r2SCAN+U predicts that V₂SiO₄ in No. 51 has a magnetization M of 0.00 Bohr magnetons per atom.
HSE06 predicts that GaRu₄Mo₂Nb₂Li₃Ge₃ in No. 8 has a magnetization M of 0.00 Bohr magnetons per atom.
HSEsol gives WVO₄ in No. 13 a magnetization M of 0.00 Bohr magnetons per atom.
r2SCAN gives Re₃B in No. 62 a magnetization M of 0.00 Bohr magnetons per atom.
HSE06 predicts that BeP₂ in No. 138 has a magnetization M of 0.00 Bohr magnetons per atom.
HSE06+D3 predicts that BONH2 in P21 has a magnetization M of 0.00 Bohr magnetons per atom.
r2SCAN+rVV10 predicts that Te₅S in No. 5 has a magnetization M of 0.00 Bohr magnetons per atom.
r2SCAN+rVV10 gives Sn₂BaTe₂Se in No. 139 a magnetization M of 0.00 Bohr magnetons per atom.
r2SCAN predicts that ordered K₂BaYSe₃I₀.₅Br₀.₅ in No. 6 has a magnetization M of 0.00 Bohr magnetons per atom.
r2SCAN predicts that CuPt₃Y₂ in No. 166 has a magnetization M of 0.00 Bohr magnetons per atom.
vdW-DF3-opt2 predicts that CaN2 in R-3m has a magnetization M of 0.00 Bohr magnetons per atom.
r2SCANh gives Zn₃Te₂S in No. 36 a magnetization M of 0.00 Bohr magnetons per atom.
r2SCAN+rVV10 predicts that MgAs₂Cl₂ in No. 164 has a magnetization M of 0.00 Bohr magnetons per atom.
r2SCAN predicts that SnCs₄O₄ in No. 70 has a magnetization M of 0.00 Bohr magnetons per atom.
r2SCAN predicts that ZnAg₅Pd₆ in No. 123 has a magnetization M of 0.00 Bohr magnetons per atom.
r2SCAN gives OsNbSb in No. 216 a magnetization M of 0.00 Bohr magnetons per atom.